Computed values

The reaction Al* + 3 F* + 3 SiI4(g) → Al vacancy + AlI3(g) + 3 SiFI3(g) at a top Al atom (originally bonded to 2 O and 2 F) on a-Al2O3 with an areal fluorine density of 7.2×10¹⁴ cm⁻² (1.11 nm² surface cell) was studied in RPBE//r²SCAN+rVV10 (remark: r2SCAN+rVV10 missed its lab check on which materials etch; one patch of a glass that a learned potential made; the surface is metastable, as it has a lower form), where its energy of the overall reaction per atom removed equals 1.13 eV.

The reaction Al* + 3 F* + 2 pyridine(g) → Al vacancy + AlF3(py)2(g) (py = pyridine) at a top Al atom (originally bonded to 5 F) on α-AlF3(01-12) at its fivefold site (1.92 nm² cell) was studied in r²SCAN+rVV10 (remark: not checked against measurements), where its energy of the overall reaction per atom removed equals 2.79 eV.

The reaction Zr* + 4 F* + 4 Si(CH3)3(OCH3)(g) → Zr vacancy + Zr(OCH3)4(g) + 4 SiF(CH3)3(g) at a top Zr atom (originally bonded to 6 F) on β-ZrF4(100) (1.54 nm² cell) was studied in r²SCAN+rVV10 (remark: this method missed its lab check on which materials etch), where its energy of the overall reaction per atom removed equals 3.20 eV.